DFT results

1. FePd₃Ag (Cmcm): GGA-PBEsol DOS near E_F (about ±0.2 eV) 0.617 states/eV per atom, spin polarization ratio near the Fermi energy -49.98 %, max. atomic spin moment m_s 3.309 Bohr magnetons
2. Hf₃Pt₄ (I4/mmm): MGGAC DOS near E_F (about ±0.2 eV) 0.581 states/eV per atom